At the GGA-PBEsol level, a 4-atom Sn cluster on β-Si3N4(10-10) with 4.5 NH2 and 4.5 NH per nm² (lowest form found, unreacted with the surface) (remark: the same calculation in r2SCAN+rVV10 missed its lab check; may include a change of the surface itself; the program warned about an electronic state) shows an Eb/n relative to isolated gas-phase atoms (positive = bound) of 2.76 eV.
At the HSE06+D3(BJ)//r2SCAN+rVV10 level, 6-atom Zn cluster on a free-standing MoS2 monolayer with 1/16 of the top-layer S atoms removed (most stable cluster geometry obtained, surface reaction not included) (remark: the same calculation in r2SCAN+rVV10 missed its lab check; a larger cell may hold a lower, longer shape) shows an Eb/n relative to isolated gas-phase atoms (positive = bound) of 0.99 eV.
At the HSE06+D3(BJ)//r2SCAN+rVV10 level, a supported Co_6 cluster on bare GaN(10-10) (most stable cluster geometry obtained, surface reaction not included) (remark: the same calculation in r2SCAN+rVV10 missed its lab check) shows an Eb/n relative to isolated gas-phase atoms (positive = bound) of 2.81 eV and an energy to split into supported clusters of 4 and 2 atoms of 1.22 eV.